Simulation summary

- Dy3Hg5Tl [P63/mcm], (10-10) surface: r²SCAN (remark: on the DyHg2 side of (10−10), next to Dy and Hg) E_ads(dissociated H₂, adjacent fragments, r2SCAN) -0.51 eV
- LaYMg6 [R-3m], (01-18) surface: r²SCAN (remark: on (01−18), nearest to Mg) E_ads(dissociated H₂, adjacent fragments, r2SCAN) -1.26 eV
- ordered Mg₁.₅Zn₀.₅Au₃(10-2) surface [P2₁/m]: r²SCAN (remark: on (10−2), next to Au and Mg) E_ads(dissociated H₂, adjacent fragments, r2SCAN) 0.11 eV
- SnHgCu₂Te₂S₂(100) surface [C2]: r²SCAN (remark: on (100), next to S and Te) E_ads(dissociated H₂, adjacent fragments, r2SCAN) 0.74 eV
- Al₂GeTe(110) surface [I-42d]: r²SCAN (remark: on (110), next to Al and Ge) E_ads(dissociated H₂, adjacent fragments, r2SCAN) -0.92 eV
- Ga₇Sr₂Li(112) surface [P-4m2]: r²SCAN (remark: on (112), next to Ga, Li and Sr) E_ads(dissociated H₂, adjacent fragments, r2SCAN) -0.81 eV
- AlCr₂TiC₂(10-10) surface [P6₃/mmc]: r²SCAN (remark: on (10−10), next to Al and Cr) E_ads(dissociated H₂, adjacent fragments, r2SCAN) -0.80 eV
- Zn₄Ir₂Ac(110) surface [P4₂/mnm]: r²SCAN (remark: on (110), next to Ir) E_ads(dissociated H₂, adjacent fragments, r2SCAN) -1.00 eV
- orthorhombic FeLuO₃(121) surface [Pnma]: r²SCAN (remark: on (121), next to Fe, Lu and O) E_ads(dissociated H₂, adjacent fragments, r2SCAN) -0.73 eV
- Cu2CdSnTe3S [Cm], (010) surface: r²SCAN (remark: on (010), next to Cd, Cu and Te) E_ads(dissociated H₂, adjacent fragments, r2SCAN) 0.60 eV
- Ga₂Mg₄Y(131) surface [Cmmm]: r²SCAN (remark: on (131), next to Ga, Mg and Y) E_ads(dissociated H₂, adjacent fragments, r2SCAN) -0.57 eV
- SnScO(001) surface [P4/nmm]: r²SCAN (remark: on the Sc side of (001), next to Sc) E_ads(dissociated H₂, adjacent fragments, r2SCAN) -0.86 eV
- InBi₃Te₆(11-20) surface [R3m]: r²SCAN (remark: on (11−20), nearest to Bi and Te) E_ads(dissociated H₂, adjacent fragments, r2SCAN) 0.61 eV
- LaLuO2 [R-3m], (10-14) surface: r²SCAN (remark: on (10−14), next to La and Lu) E_ads(dissociated H₂, adjacent fragments, r2SCAN) -1.33 eV
- Mg₇Tm(001) surface [I4/mmm]: r²SCAN (remark: on the first side of (001), next to Mg) E_ads(dissociated H₂, adjacent fragments, r2SCAN) -0.11 eV
- Sc₄N(24-1) surface [C2/c]: r²SCAN (remark: on (24−1), next to Sc) E_ads(dissociated H₂, adjacent fragments, r2SCAN) -1.75 eV
- W₂Nb₂Ta(001) surface [I4/mmm]: r²SCAN (remark: on (001), next to Nb) E_ads(dissociated H₂, adjacent fragments, r2SCAN) -1.50 eV
- Cu2CdSiTe3Se [Cm], (010) surface: r²SCAN (remark: on (010), next to Cd, Cu and Te) E_ads(dissociated H₂, adjacent fragments, r2SCAN) 0.29 eV
- L10 FeNi [P4/mmm], (101) surface: r²SCAN (remark: on (101), next to Fe and Ni) E_ads(dissociated H₂, adjacent fragments, r2SCAN) -1.24 eV
- Ti₃SiN(130) surface [Cmcm]: r²SCAN (remark: on (130), next to Si and Ti) E_ads(dissociated H₂, adjacent fragments, r2SCAN) -1.68 eV
- ZnLa₃O(101) surface [Imma]: r²SCAN (remark: on the La side of (101), next to La) E_ads(dissociated H₂, adjacent fragments, r2SCAN) -1.94 eV
- CuPd₂H₂(103) surface [I4/mmm]: r²SCAN (remark: on the second side of (103), nearest to Cu) E_ads(dissociated H₂, adjacent fragments, r2SCAN) -0.62 eV
- Sn₇Co₃(100) surface [Im-3m]: r²SCAN (remark: on (100), nearest to Co and Sn) E_ads(dissociated H₂, adjacent fragments, r2SCAN) 0.10 eV
- La4N3F [Cmmm], (010) surface: r²SCAN (remark: on the LaN side of (010), next to La and N) E_ads(dissociated H₂, adjacent fragments, r2SCAN) -0.75 eV